Calculated properties

HSE06 (relaxed in HSE06) run on substitutional N on the O site in amorphous In-Zn-O (In:Zn = 1:5), on a host O site, original nearest neighbours Zn (2.08 Å), Zn (2.08 Å), In (2.20 Å) and In (2.31 Å) (remark: a learned potential made the glass; not checked against measurements, and a related check on crystals missed; the RPA puts such levels lower in energy; one site in one model) finished: transition level (+/-) below Ec = 0.75 eV
HSE06 (relaxed in HSE06) run on one N atom replacing one O atom in a-InGaZnO4, fourfold-coordinated O site, originally 1.97 Å from Zn, 2.01 Å from Ga, 2.11 and 2.54 Å from two In (remark: a learned potential made the glass; not checked against measurements, and a related check on crystals missed; the RPA puts such levels lower in energy; one site in one model) finished: transition level (+/-) below Ec = 0.89 eV
dielectric-dependent range-separated hybrid r2SCAN run on an adatom of Si on free-standing monolayer h-BN (remark: the conduction band edge is a weakly bound state; such values missed their lab check) finished: donor ionization energy (+/0) = 5.28 eV, acceptor level (0/-) below Ec = 1.63 eV
r2SCAN run on substitutional N at the O site in a-InGaZnO with In:Ga:Zn = 1:2:1, O site, pre-defect nearest-neighbor distances 1.84 Å (Ga), 1.93 Å (Ga), 2.10 Å (In), 2.30 Å (Zn) (remark: a learned potential made the glass; not checked against measurements, and a related check on crystals missed; a single hole may be bound too weakly; one site in one model) finished: donor ionization energy (+/0) = 0.50 eV, acceptor level (0/-) below Ec = 1.28 eV, donor level (+/0) above Ev = 1.00 eV, acceptor ionization energy (0/-) = 0.21 eV
DD-PBE0 run on self-trapped holes (a peroxide at charge +2) in amorphous Ga-Zn oxide (Ga:Zn = 5:1), on atoms within a few Å of an O site at the top of the valence band, originally bonded to Ga at 1.75 Å, Ga at 1.79 Å (remark: a learned potential made the glass; not checked against measurements, and a related check on crystals missed; one site in one model) finished: transition level (2+/0) below Ec = 3.04 eV, transition level (2+/0) above Ev = 1.61 eV
r2SCAN run on one F atom replacing one O atom in a-In2O3, In–O bond distances of 2.04, 2.05 and 2.10 Å at this oxygen site before the defect is introduced (remark: a learned potential made the glass; not checked against measurements; one site in one model; may include the glass's own relaxation; in a larger cell the conduction band may take its electrons; the ion has left its site, so it's more like an interstitial near a neutral vacancy) finished: transition level (+/-) below Ec = -0.73 eV
DD-PBE0 run on an O vacancy in amorphous In-Ga-Zn oxide (In:Ga:Zn = 5:1:6), mean over sites (remark: a learned potential made the glass; not checked against measurements; leaves out sites that trap nothing, so probably too deep for the whole film; some of its traps are shallow in r2SCAN, and may ionise in a larger cell) finished: transition level (2+/0) below Ec = 0.11 eV, energy separation EC − ET for the +2/0 transition, each charge state having made any downhill hop = -0.10 eV, depth of the +2/0 charge-transition level below the conduction-band minimum, same site for both charge states = 0.21 eV
DD-PBE0 run on self-trapped holes (a peroxide at charge +2) in amorphous In-Zn oxide (In:Zn = 5:1), on atoms within a few Å of an O site at the top of the valence band, originally bonded to Zn at 1.94 Å, In at 2.08 Å, In at 2.11 Å, Zn at 2.18 Å (remark: a learned potential made the glass; not checked against measurements, and a related check on crystals missed; one site in one model) finished: transition level (2+/0) below Ec = 1.22 eV, transition level (2+/0) above Ev = 1.34 eV